Task: estimate the SevenNet-0 (machine-learned potential) result for trigonal TlMnSbI6 (P312).
Answer: mean atomic volume 44 A^3/atom

Task: estimate the r2SCAN+D3(BJ) result for monoclinic VPtS4 (C2/m).
Answer: mean atomic volume 18 A^3/atom

Task: estimate the MACE-MPA-0 (machine-learned potential) result for orthorhombic PbTe2 (Pnnm).
Answer: mean atomic volume 40 A^3/atom

Task: estimate the DFT (LDA) result for tetragonal KCuH2 (I-42d).
Answer: mean atomic volume 12 A^3/atom

Task: estimate the DFT-HSE06 result for Hf6HgPb2 (P-62m).
Answer: mean atomic volume 23 A^3/atom

Q: What does rigid-ion Morse (force field) give for monoclinic ZrSnO4 (C2/c)?
A: The mean atomic volume is 12 A^3/atom.

Task: estimate the DFT-PBEsol result for monoclinic In3Ga2P2As3 (Cm).
Answer: mean atomic volume 25 A^3/atom

Q: What does DFT-r2SCAN give for orthorhombic Hf3Pt2PdZnIn2 (Amm2)?
A: The mean atomic volume is 18 A^3/atom.

Task: estimate the rigid-ion Morse (force field) result for cubic Ba2TiSnO6 (Fm-3m).
Answer: mean atomic volume 13 A^3/atom

Q: What does DFT-PBEsol give for tetragonal VCr2 (I4/mmm)?
A: The mean atomic volume is 12 A^3/atom.

Task: estimate the DFT-r2SCAN result for cubic Zn2Se3O (Pn-3m).
Answer: mean atomic volume 18 A^3/atom

Q: What does DFT-r2SCAN give for rhombohedral Cu3NiTeSe3 (R3m)?
A: The mean atomic volume is 21 A^3/atom.

Q: What does DFT-r2SCAN give for monoclinic Nb8NiPt3 (C2/m)?
A: The mean atomic volume is 17 A^3/atom.

Q: What does DFT-r2SCAN give for tetragonal Ca4Ag3AuPb8 (I-42m)?
A: The mean atomic volume is 27 A^3/atom.

Q: What does DFT-HSE06 give for orthorhombic CaCuSi2 (Cmcm)?
A: The mean atomic volume is 19 A^3/atom.

Task: estimate the MS2 result for cubic HgPb3Te4 (Pm-3m).
Answer: mean atomic volume 32 A^3/atom